First-principles data

| formula | space group | case | method | result |
|---|---|---|---|---|
| Zn4TeSe3 | P-43m | electrons | HSE06 + spin-orbit coupling | S (600 K, doping 1e+18 cm⁻³) -336 μV/K; S (600 K, doping 1e+19 cm⁻³) -156 μV/K; S (600 K, doping 1e+20 cm⁻³) -48 μV/K |
| Ca2La3Sb3O14 | R-3m | at 300 K | DFT (r2SCAN) | ω at 50% κph accumulation 71 cm^-1; ω at 90% κph accumulation 257 cm^-1 |